Calculated properties

Mg2ScAu4Al (space group R-3m, No. 166), neutral point defect Au(Al), cell size N_atoms = 32
functional: DFT (r2SCAN)
average outward breathing displacement of the defect's nearest neighbours: 0.154 Å
largest host-atom relaxation distance: 0.191 Å

Y2RhPt5 (space group Pbam, No. 55), neutral point defect H(i), cell size N_atoms = 32
functional: DFT (PBEsol)
DOS within ~0.4 eV of EF: 0.714 states/eV per atom

RbMgBi(1 0 0) surface (space group P4/nmm, No. 129), film 12.4 angstroms in thickness
functional: hybrid DFT (HSE06)
calculated direct gap Eg,dir: 0.824 eV

TaNbCN (space group P3m1), (11-20) surface, 6.0 Å film
functional: rev-vdW-DF2
remark: doubtful: it includes the strain energy of another functional's geometry
specific surface energy: 3.14 J m-2

CsTl2NbTe4 (space group I-42m), (001) surface, 9.0 Å film
functional: hybrid DFT (HSE06)
electron affinity: 3.28 eV

Sc2HfB6(10-10) surface (space group P6/mmm, No. 191), film 18.8 angstroms in thickness
functional: DFT (PBEsol)
work function φ: 3.74 eV

TaPd2 (space group Immm, No. 71)
functional: DFT (r2SCAN)
enthalpy of formation: -0.46 eV/atom

Sc3CoAg2 (space group Cmmm, No. 65)
functional: DFT (r2SCAN)
a-axis lattice constant: 4.634 Å
cell length b: 13.85 Å
cell length c: 6.814 Å
crystal density: 6.220 g/cc
mean nearest-neighbour (NN) spacing: 2.772 Å
Co–neighbour distance averaged over the 8 closest atoms: 2.765 Å

Ag4AuSnBiSb (space group I2_12_12_1, No. 24)
functional: rMS-RPBEl
DOS within ~0.4 eV of EF: 0.349 states/eV per atom

BaCaPtAl (space group R3m, No. 160)
functional: hybrid DFT (HSE06)
enthalpy of formation: -0.68 eV/atom

BaCuGa3 (space group I4mm), neutral O interstitial, 25-atom cell
functional: HSE12s
DOS within ~0.4 eV of EF: 0.356 states/eV per atom

Au5Ga2SnPb (space group Cm, No. 8)
functional: DFT (PBEsol)
mean atomic volume: 20.2 Å³ per atom

CrNi7 (space group P4/mmm, No. 123), point defect Mo(Cr), 1/4 substitution
functional: GAM
remark: doubtful: it includes the strain energy of another functional's geometry
substitution energy: -0.96 eV

HgPH3 (space group P2_1/m, No. 11), atomically thin sheet, 3L
functional: hybrid DFT (HSE06)
optical absorption of the free-standing film at λ = 589 nm: 0.000 %
optical absorption of the free-standing film at λ = 193 nm: 12.52 %

Cd2ZnSeTe2(0 1 0) surface (space group Cmc2_1, No. 36), film 11.4 angstroms in thickness
functional: hybrid DFT (HSE06)
calculated direct gap Eg,dir: 2.114 eV

La2Rh4Ga3Al (space group P-4m2, No. 115), neutral point defect Rh(Ga) (5-fold site), 30-atom cell, μi = μi(pure element)
functional: DFT (r2SCAN)
E_f: 1.52 eV

Pt2Cu, (001) film, about 11 Å thick, with Al for the outermost Pt
functional: DFT (PBEsol)
mean nearest-neighbour (NN) spacing: 2.589 Å
thickness between the outermost atoms: 8.999 Å
shortest interatomic distance between a substituted site and the remainder of the film: 2.572 Å

Cr (space group Im-3m, No. 229)
functional: DFT (r2SCAN)
DOS within ~0.4 eV of EF: 0.683 states/eV per atom

K2In2I5Br (space group P1, No. 1)
functional: DFT-LDA
remark: doubtful
harmonic average of the effective mass of holes over crystal directions: 0.825 m₀

CaP4 (space group P21/c), (010) surface, 5.2 Å film
functional: BLYP
ionisation energy: 4.86 eV

Pd4AuSn (space group C2/m, No. 12)
functional: HISS
calculated band-gap energy: 0.00 eV

Chevrel-phase YMo6Se8, point defect Br(Se) (next to 3 Mo and 1 Y), 1/16 substitution
functional: hybrid DFT (HSE06)
DOS within ~0.4 eV of EF: 0.238 states/eV per atom

HfCo4Ag (space group F-43m, No. 216), neutral point defect Ag(Hf), 24-atom cell, μi = μi(pure element)
functional: DFT (PBEsol)
E_f: 3.02 eV

MnWO4 (space group Cmcm, No. 63), neutral point defect V(Mn), 36-atom cell, μi = μi(pure element)
functional: MS-PBEl
remark: not the ground state; doubtful: it includes the strain energy of another functional's geometry
E_f: 2.61 eV